According to r2SCAN+rVV10, Bi$_{2}$Al$_{4}$O$_{9}$(001) on silicon(110), lattice match 3 has a work of separation of 1.13 J/m², a shortest distance across of 1.63 Å and an interface dipole of -1.69 eV.
According to r2SCAN+rVV10, bismuth telluride (0001) on dysprosium chloride (010) has a work of separation of 0.197 J/m², a shortest distance across of 3.74 Å and an interface dipole of 0.0415 eV.